DFT results

* MgZnBiI (P3m1): SevenNet-0 (machine-learned potential) (remark: doubtful: it relaxed to a cell whose proportions differ from the given one's by over 8%) heat of formation -0.27 eV atom⁻¹
* Sn<sub>3</sub>S<sub>2</sub>Se<sub>4</sub>, ultrathin sheet, -0.8% in-plane biaxial strain: hybrid DFT (HSE06) computed band-gap energy 1.54 eV